When a Si atom (bonded to 3 O at 1.61 to 1.62 Å and 1 N at 1.73 Å; 2.1 Å from the defect's centre; 1.7 Å into the amorphous SiO2 from the interface) at an N dangling bond (backed by two Si) with added F (charge 0; 2.1 Å into the amorphous SiO2 from the interface) in a stack of nitrided SiO2/Si(001) is calculated with HSE06 ΔSCF (remark: atoms' shifts narrowly missed their lab check; one small model of the interface; the frozen core made Si's shifts 12% too large in test molecules), the core-level Si 2p binding-energy shift (relative to the same atom without the defect) is 0.22 eV.